DFT results

Compound; Symmetry; Case; Method; Remark; Result
bare GaN(10-10); -; etch step CCl4(g) → CCl3 (on 2 Ga) + Cl (on 1 Ga), where the CCl3 is held only through its Cl, with no bond from its C to the surface (CCl4 breaking its C-Cl bond), 0.99 nm² cell; RPBE//r2SCAN+rVV10; "not checked against measurements; a far lower form of the product probably exists; a structure isn't fully relaxed; the path was followed in a higher electronic state"; reverse barrier 0.07 eV
Ru2Al3; I4/mmm; Li on Ru's site; r²SCAN; -; "partial charge on lithium from Bader analysis 0.82 e; μ(Li) 0 μB; relaxation volume 2.4 Å³; nearest Li–Al separation 2.61 angstrom; nearest Li–Ru separation 2.79 angstrom"
GaInO4Zn; P2/m; substitutional vanadium on the Ga site, Ga and Zn ordered in rows, charge 0, spin 1, about Cs symmetry, nucleus: V with 5 O at 1.89 to 2.14 Å, part of the defect and with the most spin; PBEsol on HSE06 geometries; -; atomic spin population (Voronoi partitioning) 1.646 electrons
a-HfO2; -; reaction Hf-O + H2S → Hf-SH + H-O of one molecule with one Hf-O bond, at one 2.08 Å bond picked for a low transition state and for a low product, with the attacked Hf bonded to 6 O, and the leaving O to 3 Hf at angles of 106° and 147° to the bond; r2SCAN+rVV10; "a learned potential made the glass; the attacked bond doesn't fully break"; calculated supercell band gap at Γ in the product state 4.15 eV
4H-CSi; P63mc; Al_Si-Si_C pair, 4H polytype, charge 0, spin 1/2, on the quasi-cubic site of C and the quasi-cubic site of Si, about C3v symmetry, nucleus: C with 4 Si at 1.87 to 1.89 Å, 5.86 Å from the atom with the most spin, mean of 6 alike; HSE06; -; "principal ¹³C hyperfine coupling constant of smallest magnitude 1.49 MHz; middle principal component of the carbon-13 HFC tensor (ordered by magnitude) 1.54 MHz; largest-magnitude principal value of the ¹³C hyperfine tensor 3.11 MHz; core-polarization correction to the ¹³C Fermi-contact hyperfine coupling -0.39 MHz"
the gas-phase dissociative ionization e⁻ + Co(acac)(C4H6) → Co(acac) + 1,3-C4H6⁺ + 2 e⁻; -; acac: acetylacetonato, ligand: butadiene; r2SCAN-D4//ωB97X-D3(BJ); not checked against measurements; thermochemical threshold at 0 K 11.04 eV
clean (010) surface of the β polymorph of Ga2O3; -; "band of the rock of CH3 bonded to N (the 3rd highest in wavenumber of 3 such; 2 modes per cell) at the reacting site after the step SiMe3(NMe2) → SiMe3* + NMe2*, 1.4 nm² cell"; r2SCAN+rVV10; "such values missed their lab check in r2SCAN+rVV10; the product may have lower forms"; "lowest harmonic normal-mode frequency within the band 1129 cm⁻¹; ν̃_harm of the band's highest-wavenumber component 1134 cm⁻¹"
amorphous mixed oxide of indium, gallium and zinc in the atomic proportions 1:4:1; -; "O atom (bonded to 3 Ga; 2.82 Å from the defect) at an O vacancy (charge 0; the missing O was bonded to 1 In and 2 Ga; nearest metals In at 1.2 Å, Ga at 1.6 Å, Ga at 3.2 Å, Ga at 3.3 Å and Ga at 3.4 Å)"; r²SCAN; "such values missed their lab check; a learned potential made the glass; includes a lasting rearrangement of the glass"; "¹⁷O quadrupole coupling C_Q (eQV_zz/h) 5.77 MHz; EFG asymmetry parameter η 0.36"
bond-breaking step MoOF4* → MoF4* + oxygen adatom on molybdenum (110) with a preadsorbed CO density of 10.7 nm⁻²; -; 1.12 nm² cell; rev-vdW-DF2; "this method missed its lab check on clean surfaces' barriers; a ligand has nearly left the adsorbed molecule; the barrier may be far too high, as the path may not begin at the reactant's lowest pose; the saddle has no imaginary mode on a rigid slab"; intrinsic activation energy of the surface step, from the adsorbed reactant 0.64 eV
Rh(cyclo[CCHCHCHCH]) adsorbed on Al/Rh-terminated RhAl(110) precovered with 2.0 Al(CH3) per nm²; -; 1.01 nm² cell; rev-vdW-DF2; an adsorbed state may be short-lived; "closest Rh(ads)–Al(surf) contact 2.44 angstrom; shortest bond from adsorbate Rh to surface Rh 2.85 angstrom; closest C(ads)–Rh(surf) contact 2.17 angstrom; closest C(ads)–Al(surf) contact 2.53 angstrom; maximum Rh–C bond distance in the adsorbate 2.36 angstrom; largest C-C bond length inside the adsorbate 1.47 angstrom"
BBr2 + GeH3Br abstraction channel of the gas-phase BBr3 + GeH3 reaction; -; -; r2SCAN-D4//ωB97X-D3(BJ); -; enthalpy change of the reaction at 298 K 56.5 kJ/mol
hydroxylated monoclinic ZrO2 (-111) facet with 4.5 μ-OH groups per nm²; -; "surface Zr atom (bonded to H and 6 O; 1.3 Å below the adsorbate-free surface's top heavy atom) beside the adsorbed product of the step O-Zr(C5H5)(NMe2)2* → O-ZrH(C5H5)(NMe2)* + MeN=CH2 (earlier: ZrCp(NMe2)3 binds at O-H and loses NMe2 as HNMe2), coverage 0.75 per nm²"; HSE06 ΔSCF on r2SCAN+rVV10 geometries; "its lab check passed, but had no case like this; its calibration, in a metal, may not carry over; the product may have lower forms; less sure for a transition metal in a compound"; Zr 3d5/2 binding energy (referenced to the vacuum level of the adsorbate-free surface, calibrated to one measured line) 186.16 eV
h-BN; P63/mmc; C_N center, at the measured lattice, charge +1, atom: B with 2 N at 1.43 Å and 1 C at 1.53 Å, 1.5 Å from the defect; r²SCAN; -; B Bader charge q (ground state) 2.13 e
amorphous Na2Si2O5; -; reaction Na-O + H2 → Na-H + H-O of one molecule with one Na-O bond, at one 2.24 Å bond picked as typical, with the attacked Na bonded to 5 O, and the leaving O to 1 Si and 3 Na at angles of 86°, 116° and 120° to the bond, in the product; r2SCAN+rVV10; "a learned potential made the glass; other bonds change too; the attacked bond doesn't fully break"; "Bader atomic charge Q of the attacked sodium centre 0.86 e; q_Bader(leaving O) -1.53 e; Bader charge on the attacking H atom of the molecule -0.75 e; q_Bader(transferred H) 0.65 e"
elementary step H2O* → OH* + H* on Ir(211) precovered with 1.6 cyclopentadienyl groups per nm²; -; 1.82 nm² cell; r2SCAN+rVV10//rev-vdW-DF2; the same calculation in rev-vdW-DF2 missed its lab check on clean surfaces' barriers; "intrinsic activation energy of the surface step, from the adsorbed reactant 0.61 eV; reverse activation barrier from the separately adsorbed products 1.42 eV"
amorphous SiO2 surface at a coverage of 4.1 OH per nm²; -; "Si atom (in CH4Si; bonded to H and C, and to 2 O of the surface) of the adsorbed product of the step O-H* + O-SiH2Me* → (O)2SiHMe* + H2 (earlier: SiH3Me binds at O-H and loses H as H2), coverage 0.69 per nm²"; PBEsol ΔSCF on r2SCAN+rVV10 geometries; "its lab check passed, but had no case like this; one small patch, and a learned potential made the glass; the surface is metastable, as it has a lower form; the product may have lower forms"; "Si 2p3/2 binding energy (referenced to the vacuum level of the adsorbate-free surface, calibrated to one measured line) 107.78 eV; Si 2p3/2 chemical shift referenced to the substrate's own Si 2p3/2 line -0.81 eV"